- a free-standing (10-10) film of 6 cation layers cut from wurtzite (P63mc) ZnO, 2×1 cell, bare, doped with 1 Mg for Zn per 34 Å² cell, dopants in the second cation layer: one-shot HSE06 on r2SCAN+rVV10 orbitals and geometries (remark: the same calculation in r2SCAN+rVV10 missed its lab check) segregation energy relative to the film centre, negative if favourable 0.006 eV per Mg
- (100)-oriented freestanding β-Ga2O3 (C2/m) film 6 cation layers thick, indexed on a 12.2 × 3.0 × 5.8 Å cell, 2×1 cell, bare, doped with 1 Mg for Ga and 1 interstitial H per 35 Å² cell, dopants in the outermost cation layer: one-shot HSE06 on r2SCAN+rVV10 orbitals and geometries (remark: the same calculation in r2SCAN+rVV10 missed its lab check) segregation energy relative to the film centre, negative if favourable -0.463 eV per Mg
- a free-standing (101) film of 6 cation layers cut from tetragonal (P42/nmc) Hf0.5Zr0.5O2, indexed on a 3.6 × 3.6 × 5.2 Å cell, Hf and Zr in alternate planes, bare, doped with 1 Mg for Hf and 1 O vacancy per 45 Å² cell, dopants in the second cation layer: r2SCAN+rVV10 (remark: this method missed its lab check; the doped film is only metastable; includes the doped film's leaving its phase with the dopants in the middle) segregation energy relative to the film centre, negative if favourable -0.183 eV per Mg